Computed values

| Compound | Symmetry | Functional | Bulk modulus K [GPa] |
|---|---|---|---|
| SnPtS4 | P2/m | PET-OMAD-S+D3(BJ) (machine-learned potential) | 60 |